Formula & Space group & Case & Functional & Remark & Conduction-band effective mass [m_e] & measured \\
\hline
C6Br4O6Ru2 & C2/m & sheared by +1.2% between the [100] and [010] axes & rVV10 & doubtful & 3.26 & - \\
C4H4I2ZnN2 & Imma & at 1.5 GPa & optB88-vdW & - & 1.25 & - \\
Mg2Cd4Se4TeS & Cm & - & HSE06 & - & 0.16 & - \\
ordered AuInS1.5Te0.5 & C2 & - & LDA & - & 0.29 & - \\
AlSiO3 & P-31m & (0001) biaxial strain, ε = +1% & r2SCAN & doubtful: two programs disagree under PBEsol & 1.18 & - \\
SrTa2O6 & P-31m & +2.4% biaxial strain in the (10-10) plane, other dimensions held & GLLB-SC & doubtful & 2.18 & - \\
LiAlSiS4 & I-4 & - & HSE06 & - & 0.49 & - \\
Mg4CdSnS6 & P2/m & - & BLYP & - & 0.32 & - \\
SrTeWO6 & P3 & - & PBEsol & doubtful: two programs disagree under PBEsol & 7.12 & - \\
B5PAs3Sb & R3m & (0001) biaxial strain, ε = +0.5% & GFN1-xTB (tight binding) & - & 0.38 & - \\
krypton (Kr) & Fm-3m & - & MS1 & - & 0.54 & Kr (solid, Fm-3m): electron mass 0.5 m_e (from Wannier series of methyl iodide impurity, impurity absorption spectra) \\
ScWN3 & Pmc21 & - & r2SCAN & - & 0.59 & - \\
C7H5I2NO2 & P-1 & - & r2SCAN+D3(BJ) & doubtful & 6.99 & - \\
indium vanadate-V & - & (100) biaxial strain, ε = -1% & optB88-vdW & - & 2.46 & - \\
Rb2SnClBr5 & I4mm & - & r2SCAN & - & 0.39 & - \\
CsLaSn2O6 & P4/mmm & -1.5% uniaxial deformation along [001], cell otherwise fixed & PBEsol & - & 0.19 & - \\